| formula | system | functional | remark | energy of the heaped or upright form less the flat-lying form [eV] |
|---|---|---|---|---|
| 5 Sn atoms clustered on an α-cristobalite SiO2(101) surface having 4.9 single surface hydroxyls (one OH per Si) per nm² | unreacted with the surface | DFT (PBEsol) | the same calculation in r2SCAN+rVV10 missed its lab check; the flat form isn't level | -0.55 |
| Mn_4/NH-TiN(111) (full NH layer on the next N sites) | unreacted with the surface | RPBE | the same calculation in r2SCAN+rVV10 missed its lab check; rests on an intact structure that is metastable against reacting with the surface; an idealized termination | -0.61 |